Computed values

According to r²SCAN+rVV10, a top La atom (originally bonded to 6 O) carrying 1 CH3COO (the surface has 1 H on its O atoms) on bare hexagonal La2O3(0001) (1.20 nm² cell) has a Bader charge of the La atom of 2.13 e, a total Bader charge of the ligands of -0.83 e, an outward displacement of the La atom of 0.03 Å, a length of the La atom's shortest bond to the surface of 2.32 Å and a number of the La atom's remaining bonds to the surface of 6.